With HSE06 on r2SCAN+rVV10 geometries, we obtain for a free-standing ZrO2 slab (parent phase: monoclinic P21/c, orientation: (111), cation layers: 3) (4 × (O → 2 F) per face per cell, cell area 49 Å²) (remark: not checked against measurements) a surface energy (mean of both faces, relative to the crystal and free HF and H2O at 0 K) of -0.76 J m⁻², an E_rel w.r.t. bulk monoclinic P21/c, HF(g) and H2O(g) at 0 K of -391.2 meV per cation, a reaction energy relative to the bare film per O replaced by 2 F, consuming HF and releasing H2O (negative if favorable) of -1.533 eV, an absolute vacuum-level difference between the two surfaces of 0.00 eV and an ionisation potential shift relative to the clean slab (measured from the bulk valence band maximum, averaged over the two faces) of 2.54 eV.